formula; case; method; remark; result
O_i near the a-Al₂O₃/a-SiO₂ interface; a-SiO₂ side, 0.1 Å from interface 2, nearest neighbors 1 Al and 1 O (q = +1), 3 Al (q = -2); r2SCAN meta-GGA; "one site in one model; one charge is only metastable; not converged with the cell's size; the same calculation in HSE06 missed its lab check"; (+1/0) charge transition level above the a-Al₂O₃ VBM -0.95 eV
O_i near the a-Al₂O₃/a-In₃GaZn₂O₈ interface; in a-In₃GaZn₂O₈, 2.8 Å from interface 1, bonded to 1 In, 1 O and 1 Zn for q = +2, to 1 Al, 2 In and 1 Zn for q = -2; HSE06 hybrid DFT; "one site in one model; the glass itself may hold the carrier; not converged with the cell's size; this method missed its lab check"; "(+1/0) charge transition level above the a-Al₂O₃ VBM 1.19 eV; E_C − E_t (+1/0, a-Al₂O₃) 4.24 eV"